crystal, symmetry, method, spin-wave velocity v_sw from linear-response theory [km/s]
rhombohedral molybdenum(III) oxide, R3̄c, r2SCAN linear response, 120.6